DFT results

wurtzite polymorph of AlN, (0001) film, εxx = εyy = -2% by r2SCAN+rVV10 (remark: this method missed its lab check) -> electromechanical coupling coefficient k_t² 3.9 %
ligand-transfer intermediate in the gas-phase reaction IrF6 + SiCl4 → IrClF5 + SiCl3F, quartet, whose only reacting bonds are the old Ir-F and the new Si-F by PBE0-D3(BJ)//ωB97X-D3(BJ) (remark: not checked against measurements; strong spin-orbit coupling is left out) -> ΔH(298 K) relative to separated reactants 71.8 kJ mol⁻¹
gas-phase electron–P(O)H2 collision process yielding the PH2⁺ fragment ion, a neutral O atom and 2 free electrons by r2SCAN-D4//ωB97X-D3(BJ) (remark: not checked against measurements) -> thermochemical reaction threshold ΔE(0 K) 14.92 eV
baddeleyite-type HfO2, Br_{O} center, O site surrounded by 3 Hf atoms averaging 2.08 Å away, m_tot(q = +2) = 1 μB, m_tot(q = +1) = 0 μB by r²SCAN (remark: it has rearranged away from the named sites; one charge is never the lowest (negative U); the host also self-traps holes; from an extrapolated curve; such barriers missed their lab check, and real ones can be far lower) -> ΔEb for hole capture, q = +1 (classical, from potential energy curves along the configuration coordinate) 0.23 eV, nonradiative hole capture barrier in the Marcus approximation, charge state +1 before capture 0.25 eV